Simulation summary

[PBE+D3(BJ)] In₂PAs (112̄0) surface (space group R3m, rhombohedral), 6.4 Å film: surface energy = 0.77 J/m2